Simulation summary

Task: estimate the r2SCAN+rVV10 result for the (0001) Sn2Sb2Se5 surface [P-3m1].
Answer: IP 5.34 eV

Q: What does r²SCAN give for the (0001) LiGdTe2 surface [R-3m]?
A: The IP is 4.38 eV.

Q: What does r2SCAN+rVV10 give for the (110) surface of Sb3O4F [P2/c]?
A: The IP is 5.60 eV.

Task: estimate the r²SCAN result for the (100) Ca2GaPN4 surface [I-4].
Answer: IP 4.90 eV

Task: estimate the r²SCAN result for the (0001) surface of AlSiTe [R-3m].
Answer: IP 5.06 eV

Q: What does r²SCAN give for the (10-1) surface of LaB3O6 [C2/c]?
A: The IP is 6.53 eV.

Q: What does r2SCAN+U give for the (01-1) face of rhodonite (CaMn4Si5O15)?
A: The IP is 5.85 eV.

Task: estimate the r2SCAN+rVV10 result for the (31-1) Ba2YAg5S6 surface [C2/m].
Answer: IP 4.77 eV

Task: estimate the r2SCAN+rVV10 result for the (100) Ag2SnTeSe2 surface [Cmc21].
Answer: IP 5.41 eV

Task: estimate the r2SCAN+rVV10 result for the (110) chalcopyrite-ordered InGaAs2 surface.
Answer: IP 5.15 eV

Q: What does r2SCAN+U give for the (102) surface of FePO4 [Pbca]?
A: The IP is 7.95 eV.

Task: estimate the r2SCAN+rVV10 result for the (101) BaZrTe3 surface [Pnma].
Answer: IP 4.78 eV

Q: What does r²SCAN give for the (100) orthorhombic lutetium tungstate surface?
A: The IP is 8.28 eV.

Task: estimate the r²SCAN result for the (01-11) gadolinium oxycarbodiimide surface [P-3m1].
Answer: IP 5.48 eV

Q: What does r²SCAN give for the (10-2) K2Cd2O3 surface [P21/c]?
A: The IP is 3.52 eV.

Q: What does r2SCAN+rVV10 give for the (10-1) surface of Pb2GeTe2Se2 [P21/m]?
A: The IP is 4.87 eV.